First-principles data

When Co/Si-terminated CoSi₂(110) with adsorbed SiI₂CH₂CHCH₂ is calculated with rev-vdW-DF2 (remark: some starts fell apart, so it may be short-lived), the d(C_ads–Si_surf), shortest is 1.93 Å, the d(Si_ads–Co_surf), shortest is 2.19 Å, the minimum Si(ads)-Si(surf) bond distance is 2.89 Å, the d(I_ads–Co_surf), shortest is 2.68 Å, the d(I_ads–Si_surf), shortest is 3.02 Å and the longest intra-adsorbate C-C bond length is 1.54 Å.
We ran rev-vdW-DF2 on a CH₃CH(CH₃)NCCH₃ surface species on NiSi(010) with Ni and Si in the outermost layer (axis lengths b < a < c) and found that its d(C_ads–Si_surf), shortest is 1.90 Å, its d(N_ads–Si_surf), shortest is 1.89 Å, its longest intra-adsorbate C-C bond length is 1.53 Å and its length of the longest C-N bond within the adsorbed species is 1.50 Å.
We ran rev-vdW-DF2 on atomic C adsorbed on Ni-terminated δ-Ni₂Si(100) (axes b < a < c) precovered with 13.4 Si per nm² (1.05 nm² cell) and found that its d(C_ads–Si_surf), shortest is 1.79 Å.
We ran rev-vdW-DF2 on CH₃CHCH₂ adsorbed on Si-terminated IrSi(011) (axes b < a < c) carrying 15.3 preadsorbed Si per nm² (1.57 nm² cell) (remark: the surface itself rearranges; the layer is metastable) and found that its d(C_ads–Si_surf), shortest is 1.90 Å, its C–H bond length in the adsorbate is 1.10 Å and its longest intra-adsorbate C-C bond length is 1.55 Å.
We ran rev-vdW-DF2 on C* on Si-terminated NiSi₂(111) with CO* preadsorbed at a coverage of 7.8 nm⁻² (1.15 nm² cell) (remark: the surface itself rearranges; the layer has a lower arrangement that the search missed; the layer is metastable) and found that its d(C_ads–Si_surf), shortest is 1.88 Å and its d(C_ads–Ni_surf), shortest is 2.10 Å.